{"formula": "surface reaction CH3Br_ads → CH3_ads + Br_ads on single-crystal Mo(111)", "xc": "harmonic transition-state theory on r2SCAN+rVV10//rev-vdW-DF2", "remark": "the same calculation in rev-vdW-DF2 missed its lab check on barriers", "log10 of the forward rate constant in s⁻¹ (200 °C)": 11.8, "log10 of the forward rate constant in s⁻¹ (300 °C)": 11.9, "log10 of the forward rate constant in s⁻¹ (400 °C)": 12.0, "log10 of the backward rate constant in s⁻¹ (300 °C, per site at unit coverages)": -11.2, "log10 of the reaction probability per collision from the gas (300 °C)": 0.0}
{"formula": "dissociation of adsorbed AlF into adsorbed Al and F on Rh(111)", "xc": "harmonic transition-state theory on optB88-vdW//rev-vdW-DF2", "remark": "the same calculation in rev-vdW-DF2 missed its lab check on barriers", "log10 of the forward rate constant in s⁻¹ (200 °C)": -11.1, "log10 of the forward rate constant in s⁻¹ (300 °C)": -7.0, "log10 of the forward rate constant in s⁻¹ (400 °C)": -4.0, "log10 of the backward rate constant in s⁻¹ (300 °C, per site at unit coverages)": 12.0, "log10 of the reaction probability per collision from the gas (300 °C)": 0.0}
{"formula": "decomposition of chemisorbed or physisorbed TiBr3 to surface-bound TiBr2 and Br on N/Ti-terminated TiN(100)", "xc": "harmonic transition-state theory on r2SCAN+rVV10//rev-vdW-DF2", "remark": "the same calculation in rev-vdW-DF2 missed its lab check on barriers", "log10 of the forward rate constant in s⁻¹ (200 °C)": 4.6, "log10 of the forward rate constant in s⁻¹ (300 °C)": 6.0, "log10 of the forward rate constant in s⁻¹ (400 °C)": 7.0, "log10 of the backward rate constant in s⁻¹ (300 °C, per site at unit coverages)": 9.9}
{"formula": "NH3* → NH2* + H* on the Si-terminated C54-TiSi2(111) surface", "xc": "harmonic transition-state theory on RPBE//rev-vdW-DF2", "log10 of the forward rate constant in s⁻¹ (200 °C)": 3.2, "log10 of the forward rate constant in s⁻¹ (300 °C)": 4.8, "log10 of the forward rate constant in s⁻¹ (400 °C)": 5.9, "log10 of the backward rate constant in s⁻¹ (300 °C, per site at unit coverages)": 2.3, "log10 of the reaction probability per collision from the gas (300 °C)": -9.8}